| compound | space group | system | theory | result |
|---|---|---|---|---|
| monoclinic TiGeSi | P21/c | (010) face, 7.3 Å film | PBE | E_vac − EF 3.81 eV |
| NaCl-type sodium hydride | - | (110) face, 3.4 Å film | PBE0@PBE | VBM depth below vacuum 5.39 eV |
| cadmium oxide | - | (110) surface slab, about 9 Å thick, with Ni for the outermost Cd | PBEsol | average nearest-neighbor distance 1.988 Å; thickness excluding van der Waals radii 6.226 Å; nearest-neighbor distance between a substituted site and the rest of the film 1.833 Å |
| FePd | R-3m | (11-20) surface, 6.7 Å film | PBEsol | E_vac − EF 4.51 eV |